First-principles data

The recoil ejection of Al(NH2) from the surface of AlN(10-10) with every top-layer Al capped by one NH2 group and every top-layer N capped by one H (0.93 nm² cell, 0 K, initial velocity along the outward normal given to the whole Al(NH2) unit, which is anchored by 3 Al-N bonds and whose Al sits 2.49 Å below the top atom) was studied in r²SCAN molecular dynamics (remark: not checked against measurements), where its estimated kinetic energy of outward center-of-mass motion of escaped Al(NH2) for a recoil of 17.25 eV equals 1.97 eV.